First-principles data

| Compound | Space group | Functional | Remark | Energy of mixing from InSb and InBi in the F-43m structure [meV/atom] |
|---|---|---|---|---|
| tetragonal indium bismuth antimonide In$_2$BiSb | P$\bar{4}$m2 | hybrid DFT (HSE06) | doubtful: it includes the strain energy of another functional's geometry | 5.709 |
| cubic indium bismuth antimonide In$_4$BiSb$_3$ | P$\bar{4}$3m | revTPSS | doubtful: it includes the strain energy of another functional's geometry | 4.036 |